Simulation summary

Hf1 S6 Ti1 (Pm, monoclinic)
functional: r²SCAN+rVV10 and r²SCAN
C$_{11}$: 115 GPa
C$_{12}$: 22.8 GPa
C$_{13}$: 10.9 GPa
C$_{22}$: 170 GPa
C$_{23}$: 17.6 GPa
C$_{33}$: 55.7 GPa

Ca2 Hf1 O4 (Pbam, orthorhombic)
functional: r²SCAN
one-dimensional r.m.s. amplitude of vibration of calcium atoms at 298 K: 0.073 Å
one-dimensional r.m.s. amplitude of vibration of hafnium atoms at 298 K: 0.060 Å
one-dimensional r.m.s. amplitude of vibration of oxygen atoms at 298 K: 0.074 Å

Ca4 O1 P1 Sb1 (I4mm, tetragonal)
functional: r²SCAN + SOC
a-axis Seebeck coefficient α$_a$ (undoped, T = 900 K): -222 uV/K
Seebeck coefficient along c at zero doping and T = 900 K: -333 uV/K

O3 Pb2 (P2$_1$/c, monoclinic), free carriers (electrons)
functional: HSE06 + SOC
maximum power factor divided by relaxation time at room temperature: 11 ×10¹⁰ W/(m K² s)
maximum power factor divided by relaxation time at 600 K: 23 ×10¹⁰ W/(m K² s)
maximum power factor divided by relaxation time at 900 K: 32 ×10¹⁰ W/(m K² s)

K2CdSn (Cmcm)
functional: r²SCAN
remark: without LO-TO splitting
ω$_{max}$(Γ): 189 1/cm

Cu2 S1 Si1 Te3 Zn1 (Cm, monoclinic)
functional: r²SCAN
remark: without LO-TO splitting
ω$_{max}$(Γ): 420 1/cm

In1 Mg1 Sb1 (Pnma, orthorhombic), temperature: 300 K
functional: r²SCAN+rVV10
phonon thermal conductivity in the a direction inside one 100 nm grain: 0.38 W/(m K)
lattice contribution to the thermal conductivity along b within one grain of size 100 nm: 0.56 W/(m K)
c-axis κ$_{ph}$ within one 100 nm crystallite: 0.51 W/(m K)

Bi2 O2 S1 (Pnnm, orthorhombic), O 1s level, reference: IrO2, in space group 136
functional: r²SCAN
BE relative to the VBM: 528.66 eV
core-level binding energy shift: -1.34 eV
initial-state core-level shift: -1.82 eV
BE shift due to core-hole screening: 0.48 eV

Ca3 O6 W1 (R$\bar{3}$, rhombohedral), p-type carriers
functional: r²SCAN + SOC
remark: The holes are so heavy that they may hop rather than move in bands, which the calculation assumes
S at carrier concentration 1e+18 cm⁻³ and T = 300 K: 775 uV/K
S at carrier concentration 1e+19 cm⁻³ and T = 300 K: 577 uV/K
S at carrier concentration 1e+20 cm⁻³ and T = 300 K: 378 uV/K
S at carrier concentration 1e+21 cm⁻³ and T = 300 K: 179 uV/K

C$_2$H$_{10}$As$_2$N$_2$O$_4$ (C2/c, monoclinic)
functional: r²SCAN+rVV10
specific heat at constant volume at 298 K: 0.740 J/(g K)

SrCaGe2N4 (I-4)
functional: r²SCAN
wavenumber of the most intense infrared band: 537 1/cm
IR intensity of the most intense mode: 3795 km/mol
total integrated IR intensity: 8069 km/mol
frequency of the highest polar LO mode: 809 1/cm

Ba1 O11 P4 (P2$_1$/c, monoclinic)
functional: r²SCAN
first moment of the normalized barium partial phonon density of states: 99 1/cm
first moment of the normalized phosphorus partial phonon density of states: 632 1/cm
first moment of the normalized oxygen partial phonon density of states: 520 1/cm

YBiO3 (Pnma), holes
functional: r²SCAN + SOC
S at carrier concentration 1e+18 cm⁻³ and T = 900 K: 712 uV/K
S at carrier concentration 1e+19 cm⁻³ and T = 900 K: 514 uV/K
S at carrier concentration 1e+20 cm⁻³ and T = 900 K: 319 uV/K
S at carrier concentration 1e+21 cm⁻³ and T = 900 K: 145 uV/K

BiTaO4 (P-1)
functional: r²SCAN
one-dimensional r.m.s. amplitude of vibration of bismuth atoms at 298 K: 0.085 Å
one-dimensional r.m.s. amplitude of vibration of tantalum atoms at 298 K: 0.063 Å
one-dimensional r.m.s. amplitude of vibration of oxygen atoms at 298 K: 0.091 Å

P (P$\bar{3}$m1, trigonal), temperature: 600 K
functional: r²SCAN+rVV10
median speed of heat-carrying phonons along the lowest-κ direction: 1.9 km/s
median relaxation time of heat-carrying phonons along the lowest-κ direction: 35 ps

CsSb(PO4)2 (P-3), electrons
functional: r²SCAN + SOC
S at carrier concentration 1e+18 cm⁻³ and T = 900 K: -649 uV/K
S at carrier concentration 1e+19 cm⁻³ and T = 900 K: -450 uV/K
S at carrier concentration 1e+20 cm⁻³ and T = 900 K: -255 uV/K
S at carrier concentration 1e+21 cm⁻³ and T = 900 K: -74 uV/K